Simulation summary

| compound | space group | case | method | remark | result |
|---|---|---|---|---|---|
| Ni₇Mo | P-6m2 | -1% biaxial strain parallel to (0001) | HSE12s | - | V/N 11 Å³ per atom |
| VAg₃Sc₃S₈ | R-3m | - | PBEsol | - | V/N 19 Å³ per atom |
| Nb2Se | P4/nmm | +2% biaxial strain in the (001) plane, other dimensions held | rev-vdW-DF2 | - | density of states N(E) averaged over approximately E_F ± 0.2 eV 0.620 states/eV per atom |
| LaLuO₃ (lanthanum lutetium oxide) | Imma | - | WC | - | direction-averaged hole mass m_h (harmonic mean) 0.913 m₀ |
| CaFePdGe2 | I-4m2 | - | r2SCAN | not the ground state | density of states N(E) averaged over approximately E_F ± 0.2 eV 0.565 states/eV per atom; spin polarization near E_F -21.61 %; Hill shear modulus 40.74 GPa; VRH Young's modulus 106.4 GPa; elastic tensor component C11 151.8 GPa; elastic tensor component C12 42.95 GPa |
| WSI₄ | P-1 | - | rev-vdW-DF2 | - | calculated smallest direct gap 0.616 eV |
| In₃Ni₈Ag | R3m | +1.5% biaxial strain parallel to (10-10) | PET-OMat-S (machine-learned potential) | - | strain energy 3.263 meV/atom; mean in-plane stress σ_∥ (positive = tensile) 2.504 GPa |
| ordered In₀.₃₇₅Ga₀.₆₂₅As | R3m | R3m atomic arrangement with 25% mixed pairs | r2SCAN | - | ρ_calc 5.390 g cm⁻³; mean nearest-neighbour (NN) spacing 2.492 Å; lattice constant a 4.124 Å; c lattice constant 81.11 Å |
| TaPt2S3Se3 | Cm | - | r2SCAN+rVV10 | - | density of states N(E) averaged over approximately E_F ± 0.2 eV 0.486 states/eV per atom |
| Fe2Ir5 | Immm | - | HSE06 | not the ground state | density of states N(E) averaged over approximately E_F ± 0.2 eV 0.582 states/eV per atom; spin polarization near E_F 1.31 %; largest on-site spin moment 3.414 Bohr magnetons |
| ordered Mg₀.₅Zn₀.₅CuO₂ | Pmm2 | - | PBEsol+DMFT | - | maximum dynamically screened moment of a d shell in the paramagnetic state 0.893 Bohr magnetons; maximum short-time (τ = 0) d-shell moment 0.964 Bohr magnetons |
| VPSe | Immm | +1.5% biaxial strain parallel to (001) | r2SCAN | - | net magnetic moment μ 0.3 μB/atom |